Calculated properties

formula & symmetry & system & theory & remark & result \\
\hline
orthorhombic Y$_2$Sc$_2$BiS$_3$ & Cmmm, orthorhombic & - & SCAN & doubtful: it includes the strain energy of another functional's geometry & formation enthalpy -1.81 eV/atom \\
MnCoSi & I4mm & on the lattice of MnCoGe & PBEsol & - & average nearest-neighbor distance ⟨d$_{NN}$⟩ 2.407 Å; average nearest-neighbor distance at the 14-coordinate Si site 2.622 Å \\
cubic KVN$_2$ & Fd$\bar{3}$m, cubic & - & LDA & - & VRH shear modulus G 28.86 GPa; E$_{VRH}$ 80.04 GPa; c$_{11}$ 137.9 GPa; c$_{12}$ 108.0 GPa; c$_{44}$ 44.66 GPa \\
NbVI6 & P-31m & -0.75% uniaxial strain along [11-20] & rev-vdW-DF2 & doubtful & cell volume per atom 34.6 A^3/atom \\